HfO₂(1̄11) (monoclinic, clean surface), surface Hf atom (bonded to 6 O, and to N of the adsorbate; 1.3 Å below the adsorbate-free surface's top heavy atom) beside intact adsorbed pyridine, adsorbed at an areal density of 0.76/nm²; HSE06 ΔSCF on r²SCAN+rVV10 geometries (remark: its lab check passed, but had no case like this; less sure for a transition metal in a compound); Hf 4f7/2 core-level shift with respect to the substrate line: 0.05 eV